First-principles data

Within r2SCAN+rVV10 on r2SCAN geometries, (10-10) cleavage through a layer of substitutional Si on N sites in AlN (aluminum nitride) (P63mc) (wurtzite structure, 1.62 Si per nm² or 1 per 4 primitive cells of the plane, neutral cell, cut between atomic planes 1.79 Å apart, with Al and N outermost on both sides) (remark: not checked against measurements; may depend on the slab's thickness) is found to have a change in relaxed ideal work of fracture per Si atom (energy at the new surface minus that in the bulk, negative if embrittling) of -5.15 eV, a relative change in relaxed W_sep vs. the pure crystal of -25.5 % and a relaxed W_sep (total for the two surfaces) of 3.90 J m⁻².